Simulation summary

According to rev-vdW-DF2, N interstitial within a freestanding 2H-MoSe2 monolayer (remark: the same atoms are lower as another defect; not checked against measurements) has a binding energy of the free neutral atom to the sheet (positive if bound) of 2.44 eV.